[SevenNet-0+D3(BJ) (machine-learned potential)] trigonal W2SSeTe2 [#156], +3% (0001) biaxial strain (remark: without LO-TO splitting): highest zone-center phonon frequency = 312 cm-1
[r²SCAN+rVV10] monoclinic Ge4STe3 [#6]: lattice constant a = 4.310 Å, lattice constant b = 4.081 Å, lattice constant c = 11.90 Å, density = 5.623 g/cm³, mean distance to the nearest neighbour = 2.672 Å, β of the conventional cell = 95.67 °